Computed values

formula; symmetry; method; result
LiAl3P2S2; Pmc2_1; DFT (r2SCAN); formation energy from the elements -1.10 eV per atom
Li13Cr5O18; Cm; r2SCAN+U+rVV10; volume per atom 10.3 A^3/atom
Li2MoN2; R3m; DFT (r2SCAN); theoretical band gap 0.77 eV
TiFe2B2; Pmm2; DFT (r2SCAN); formation energy from the elements -0.59 eV per atom